compound & symmetry & system & method & remark & net magnetization [μB/atom] & experiment \\
\hline
neptunium nitride (NpN) & Fm-3m & - & r2SCAN-L & - & 1.4 & saturation moment per atom 0.7 μB (NaCl type, extrapolated to 0 K) \\
Ba4ZrRu3O12 & R-3m & - & r2SCAN & - & 0.2 & - \\
CuRuBr6 & C2/m & sheet, 1 layer & r2SCAN+D3(BJ) & doubtful & 0.4 & - \\
TiFe2Rh & - & (110) film, about 8 Å thick, with Co for the outermost Fe & r2SCAN & doubtful & 1.0 & - \\
NbMoTi2O8 & C222 & - & r2SCAN & - & 0.2 & - \\
Ti2AgAu3Ga2 & P4mm & - & r2SCAN & - & 0.3 & - \\
Co2Fe3Ni3 & P4mm & - & HSE03 & - & 1.9 & - \\
MoInO4 & P2_1/c & - & r2SCAN & - & 0.2 & - \\
NbNi8 & I4/mmm & - & optB86b-vdW+SOC & - & 0.1 & - \\
(100)-oriented FeIr2Pt surface & I-4m2 & thickness t = 3.8 Å & HISS & - & 1.2 & - \\
TiMnPd6Zn8 & I4/mmm & - & BEEF-vdW & doubtful & 0.2 & - \\
(110)-oriented rutile vanadium dioxide surface & - & thickness t = 6.4 Å & r2SCAN & - & 0.3 & - \\
(110)-oriented MnNiSn surface & F-43m & thickness t = 10.2 Å & LDA & - & 1.3 & - \\
MnPd4Cu4 & - & film with its surfaces parallel to the (110) planes, thickness: approx. 11 Å, indexing: ordered cell, substitution: Zn for outermost Cu & PBEsol & - & 0.5 & - \\
CoCu2Al3 & P3m1 & - & r2SCAN+rVV10 & - & 0.2 & - \\
NdCoAsO & P4/nmm & - & r2SCAN & - & 0.9 & - \\
(110)-oriented MoMn2Ga surface & P4/mmm & thickness t = 6.3 Å & WC & doubtful & 1.3 & - \\
V3CrRu4 & Im-3m & - & r2SCAN & - & 0.6 & - \\
RhCoNiAl3 & P3m1 & - & LDA & - & 0.0 & - \\
Pt4CoNiCu8 & P2/m & - & r2SCAN & - & 0.2 & - \\
RuRh3Co2 & P3m1 & (11-20) surface, 5.3 Å film & HISS & - & 1.8 & - \\
Ir3RhCo4 & R3m & - & r2SCAN & - & 1.0 & - \\
ScMnGe & P4/nmm & - & r2SCAN & - & 1.2 & - \\
U2Ni2In & P4/mbm & (100) surface, 11.2 Å film & PBEsol & doubtful & 0.4 & - \\